Pb4S5Se2Sn4Te (Immm, No. 71) | PET-OMAD-S (machine-learned potential) (remark: doubtful: the cell and its end members may not have kept one structure) | E_mix (ref. Pb2Sn2SeTe3 and Pb2Sn2SeS3, both Cmmm): 19.78 meV atom⁻¹
Pb4Sn4Se2Te5S (C2/m) | PBEsol (remark: doubtful: the cell and its end members may not have kept one structure) | E_mix (ref. Pb2Sn2SeTe3 and Pb2Sn2SeS3, both Cmmm): 5.706 meV atom⁻¹